Computed values

Calculations on the (11-20) surface of NiFe (space group P-6m2) (7.5 Å film) with PBE yield a ⟨d_NN⟩ of 2.444 Å, a film thickness measured between the outermost atomic centers of 6.184 Å and a smallest interatomic separation of 2.440 Å.

With PBEsol, we obtain for ordered Zr0.2Ti0.8N(001) (space group I4/m) (4.3 Å film) a ⟨d_NN⟩ of 2.071 Å, a film thickness measured between the outermost atomic centers of 2.254 Å and a smallest interatomic separation of 2.053 Å.

Calculations on the (110) surface plane of aluminum antimonide (AlSb) (space group F-43m) (19.6 Å film) with PBEsol yield a ⟨d_NN⟩ of 2.662 Å, a film thickness measured between the outermost atomic centers of 17.99 Å and a smallest interatomic separation of 2.641 Å.

With PBE, we obtain for the (0001) surface plane of ScAl2N3 (scandium aluminum nitride) (space group P-3m1) (12.7 Å film) a ⟨d_NN⟩ of 2.006 Å, a film thickness measured between the outermost atomic centers of 10.24 Å and a smallest interatomic separation of 1.986 Å.

Calculations on the (010) surface plane of Ti-W-Ga compound TiWGa6 (space group C2/m) (7.6 Å film) with PBE yield a ⟨d_NN⟩ of 2.644 Å, a film thickness measured between the outermost atomic centers of 6.110 Å and a smallest interatomic separation of 2.584 Å.

Calculations on a sheet of NbMoS4 (space group C2/m) (2 layers) with PBE+D3(BJ) yield a ⟨d_NN⟩ of 2.418 Å, a thickness t measured between outermost atomic centres of 9.102 Å and an average interlayer distance d of 5.953 Å.

Calculations on the (10-10) surface plane of GaSc2N3 (gallium scandium nitride) (space group P-3m1) (5.5 Å film) with PBE yield a ⟨d_NN⟩ of 1.968 Å, a film thickness measured between the outermost atomic centers of 5.106 Å and a smallest interatomic separation of 1.861 Å.

With PBE, we obtain for the (111) surface plane of Ni-Cu compound NiCu2 (space group Fm-3m) (12.7 Å film) a ⟨d_NN⟩ of 2.353 Å, a film thickness measured between the outermost atomic centers of 10.56 Å and a smallest interatomic separation of 2.289 Å.

With PBE, we obtain for a (11-20) thin film of aluminum nitride (AlN) (about 8 Å thick, with Sc for the outermost Al) a ⟨d_NN⟩ of 1.927 Å, a thickness t measured between outermost atomic centres of 6.656 Å and a substituent–host nearest-neighbor distance in the film of 2.040 Å.

Calculations on a (110) thin film of Ru-Rh-Al compound RuRhAl2 (about 10 Å thick, with Ti for the outermost Al) with PBEsol yield a ⟨d_NN⟩ of 2.543 Å, a thickness t measured between outermost atomic centres of 8.506 Å and a substituent–host nearest-neighbor distance in the film of 2.532 Å.

With PBEsol, we obtain for the (11-20) surface plane of Au-Ag-Sn compound Au2AgSn (space group P-6m2) (4.2 Å film) a ⟨d_NN⟩ of 2.710 Å, a film thickness measured between the outermost atomic centers of 2.232 Å and a smallest interatomic separation of 2.692 Å.

Calculations on ordered Na0.5K0.5Cl(11-20) (space group R-3m) (4.3 Å film) with PBE yield a ⟨d_NN⟩ of 2.747 Å, a film thickness measured between the outermost atomic centers of 2.260 Å and a smallest interatomic separation of 2.656 Å.

With PBEsol, we obtain for a (100) film of Tl2PbSnTe4 (about 7 Å thick ({0001} on the underlying hexagonal axes), with In for the outermost Tl) a ⟨d_NN⟩ of 2.935 Å, a thickness t measured between outermost atomic centres of 5.809 Å and a substituent–host nearest-neighbor distance in the film of 2.831 Å.

Calculations on ordered NiGe0.5Si0.5(010) (space group Pmn21) (10.7 Å film) with PBE yield a ⟨d_NN⟩ of 2.332 Å, a film thickness measured between the outermost atomic centers of 9.869 Å and a smallest interatomic separation of 2.270 Å.

Calculations on a (11-20) thin film of cadmium sulfide (CdS) (about 8 Å thick, with Se for the outermost S) with PBE yield a ⟨d_NN⟩ of 2.562 Å, a thickness t measured between outermost atomic centres of 6.978 Å and a substituent–host nearest-neighbor distance in the film of 2.598 Å.

With PBE, we obtain for marcasite-type ruthenium ditelluride(100) (13.4 Å film) a ⟨d_NN⟩ of 2.598 Å, a film thickness measured between the outermost atomic centers of 12.94 Å and a smallest interatomic separation of 2.521 Å.

Calculations on the (11-20) surface plane of iron palladium (FePd) (space group R-3m) (6.8 Å film) with PBE yield a ⟨d_NN⟩ of 2.581 Å, a film thickness measured between the outermost atomic centers of 5.445 Å and a smallest interatomic separation of 2.474 Å.

Calculations on rhombohedral antimony(11-20) (space group R-3m) (6.6 Å film) with PBE yield a ⟨d_NN⟩ of 2.806 Å, a film thickness measured between the outermost atomic centers of 4.103 Å and a smallest interatomic separation of 2.700 Å.

With PBE, we obtain for gamma-copper(I) bromide(110) (10.1 Å film) a ⟨d_NN⟩ of 2.423 Å, a film thickness measured between the outermost atomic centers of 8.466 Å and a smallest interatomic separation of 2.387 Å.

With PBEsol, we obtain for ZnSiAsSb(11-20) (space group R3m) (6.1 Å film) a ⟨d_NN⟩ of 2.415 Å, a film thickness measured between the outermost atomic centers of 4.644 Å and a smallest interatomic separation of 2.318 Å.

Calculations on ferroelectric lithium niobate(11-20) (5.1 Å film) with PBEsol yield a ⟨d_NN⟩ of 1.853 Å, a film thickness measured between the outermost atomic centers of 4.733 Å and a smallest interatomic separation of 1.785 Å.

Calculations on Ge3Si2C(010) (space group Cm) (5.4 Å film) with PBEsol yield a ⟨d_NN⟩ of 2.082 Å, a film thickness measured between the outermost atomic centers of 4.677 Å and a smallest interatomic separation of 1.808 Å.

With PBE, we obtain for a two-dimensional (2D) nanosheet of Mo4SeS3Te4 a ⟨d_NN⟩ of 2.540 Å, a thickness t measured between outermost atomic centres of 3.550 Å, a unit-cell edge length a of 6.764 Å, an average distance from S to its 3 nearest neighbors of 2.434 Å and an average distance from Se to its 3 nearest neighbors of 2.569 Å.

Calculations on the (100) surface plane of Ru-Cu-Al compound Ru2CuAl6 (space group C2/m) (8.4 Å film) with r2SCAN yield a ⟨d_NN⟩ of 2.552 Å, a film thickness measured between the outermost atomic centers of 6.963 Å and a smallest interatomic separation of 2.486 Å.